{"compound": "tin(IV) oxide", "space_group": "#62", "method": "r²SCAN", "ε(0)": 8.8, "observed": "SnO2 (P42/mnm): static permittivity 9 (ceramic)"}